Computed values

Compound & Space group & Case & Functional & Result \\
\hline
ScGeSe & P4/nmm, tetragonal & (102) surface, outermost layer Sc, subsurface Ge & r2SCAN & outward relaxation of surface Sc atoms relative to the slab center -0.50 angstrom \\
RhPdP & Pnma, orthorhombic & (101) surface, outermost layer Pd, subsurface P & r2SCAN & outward relaxation of surface Pd atoms relative to the slab center -0.18 angstrom \\
Rh5Al6 & Immm & (011) surface, ending in Al over Rh and Al & r2SCAN & outward relaxation of surface Al atoms relative to the slab center -0.13 angstrom \\
HfSiS & P4/nmm, tetragonal & (001) surface, outermost layer S, subsurface Hf & r2SCAN & outward relaxation of surface S atoms relative to the slab center 0.08 angstrom \\
Ca2Ir2In & Immm & (011) surface, ending in half a plane of In over CaIr & r2SCAN & outward relaxation of surface In atoms relative to the slab center -0.06 angstrom \\
LaNiPN & P4/nmm, tetragonal & (001) surface, outermost layer N, subsurface La & r2SCAN & outward relaxation of surface N atoms relative to the slab center -0.01 angstrom \\
Y3InO & Pm-3m & (110) surface, ending in half a plane of Y over YInO & r2SCAN & outward relaxation of surface Y atoms relative to the slab center -0.03 angstrom \\
MnCo$_4$Ga$_5$ & P4/mmm, tetragonal & (001) surface, outermost layer half a plane of Mn, subsurface Ga & r2SCAN & outward relaxation of surface Mn atoms relative to the slab center -0.04 angstrom \\
Sr2Sc2(B2O5)(BO3)2 & P-1 & (01-1) surface, ending in Sr over O & r2SCAN & outward relaxation of surface Sr atoms relative to the slab center -0.68 angstrom \\
YZnGe & P63/mmc & (0001) surface, ending in half a plane of Y over Ge & r2SCAN & outward relaxation of surface Y atoms relative to the slab center -0.36 angstrom \\
ErNiB$_4$ & Pbam, orthorhombic & (211) surface, outermost layer ErNiB$_4$, subsurface ErNiB$_4$ & r2SCAN & outward relaxation of surface Er atoms relative to the slab center 0.02 angstrom; outward relaxation of surface Ni atoms relative to the slab center -0.20 angstrom \\
MoCr$_2$MnAl$_2$ & P4mm, tetragonal & (100) surface, outermost layer half a plane of CrMnAl, subsurface MoCrAl & r2SCAN & outward relaxation of surface Cr atoms relative to the slab center 0.07 angstrom; outward relaxation of surface Mn atoms relative to the slab center 0.06 angstrom; outward relaxation of surface Al atoms relative to the slab center -0.12 angstrom \\
Ba4Hf3S10 & I4/mmm & (001) surface, ending in S over Ba & r²SCAN+rVV10 & outward relaxation of surface S atoms relative to the slab center 0.01 angstrom \\
3R-AgInO$_2$ & - & (01$\bar{1}$2) surface, outermost layer O, subsurface AgIn & r2SCAN & outward relaxation of surface O atoms relative to the slab center -0.04 angstrom \\
rock-salt CaTe & Fm-3m & (110) surface, ending in half a plane of CaTe over CaTe & r²SCAN+rVV10 & outward relaxation of surface Ca atoms relative to the slab center -0.29 angstrom; outward relaxation of surface Te atoms relative to the slab center 0.03 angstrom \\
BaZn2F6 & P-31m & (11-20) surface, ending in 2 F over F & r2SCAN & outward relaxation of surface F atoms relative to the slab center -0.15 angstrom \\